Computed values

compound & space group & system & theory & remark & result & experimental value \\
\hline
InGa$_{7}$Se$_{7}$S & P3m1 & [11-20] axis strained by +2%, remaining dimensions unchanged & PBE+D3(BJ) & - & conduction-band effective mass 0.10 m₀ & - \\
La$_{2}$Au$_{2}$GePb & P3m1 & - & DFT (PBEsol) & doubtful: it includes the strain energy of another functional's geometry & E$_{f}$ -0.73 eV per atom & - \\
HfTi$_{3}$Si$_{4}$ & Pmmn & - & DFT (PBEsol) & - & near-Fermi-level density of states (DOS, window half-width ≈ 0.4 eV) 0.575 states/eV per atom & - \\
NiZnSn$_{2}$ & P-3m1 & at 2.5 GPa & DFT (PBE) & - & near-Fermi-level density of states (DOS, window half-width ≈ 0.2 eV) 0.370 states/eV per atom; average v$_{F}$ 9.123 10⁵ m/s & - \\
Cd$_{3}$InAlO$_{6}$ & R3m & - & DFT (PBEsol) & - & E$_{f}$ -1.40 eV per atom & - \\
Na$_{2}$ZnCr$_{2}$O$_{6}$ & Fdd2 & - & PBE+U & - & magnetization M 0.36 μB per atom & - \\
ScNbH2 & Pmmm & - & PET-MAD-S 1.6 (machine-learned potential) & - & lowest ω$_{opt}$(Γ) (< 0 if imaginary) 190.3 cm-1 & - \\
FeB-type TiSi & Pnma & +2.25% biaxial strain in the (001) plane, other dimensions held & revPBE & - & computed band-gap energy 0.00 eV & unstrained TiSi (Pnma): band gap = 0 eV (metallic, no gap) \\
RuPb$_{2}$TaO$_{6}$ & Fm-3m & - & SevenNet-l3i5 (machine-learned potential) & - & aggregate compressional wave velocity V$_{P}$ 5.216 km/s; transverse sound velocity v$_{t}$ of the polycrystalline aggregate 2.657 km/s; Θ$_{D}$ (elastic) 375.0 K & - \\
In$_{2}$AlP$_{2}$Sb & Imm2 & - & revPBE & - & volume per atom 28.3 Å³ per atom & - \\
alpha-GeTe & R3m & (11-20) in-plane biaxial strain of -1.5% & DFT (PBEsol) & - & lattice strain perpendicular to the (11-20) planes 0.666 % & - \\
Ba$_{2}$ZrTiO$_{6}$ & P4mm & - & DFT-LDA & doubtful: it includes the strain energy of another functional's geometry & E$_{f}$ -3.54 eV per atom & - \\
ScBAs$_{2}$ & Amm2 & - & TPSS & - & near-Fermi-level density of states (DOS, window half-width ≈ 0.4 eV) 0.242 states/eV per atom & - \\
Pt$_{2}$GaSb & Pmn2$_{1}$ & - & DFT (PBEsol) & - & near-Fermi-level density of states (DOS, window half-width ≈ 0.2 eV) 0.259 states/eV per atom & - \\
Hf3ZrC4 & Pm-3m & on the lattice of Hf3TaC4 & MACE-MPA-0 (machine-learned potential) & - & aggregate compressional wave velocity V$_{P}$ 7.335 km/s; transverse sound velocity v$_{t}$ of the polycrystalline aggregate 4.374 km/s; Θ$_{D}$ (elastic) 626.9 K & - \\
Al$_{2}$NP & P-4m2 & constrained to the Ga$_{2}$NP lattice & hybrid DFT (HSE06) & - & computed band-gap energy 0.00 eV & - \\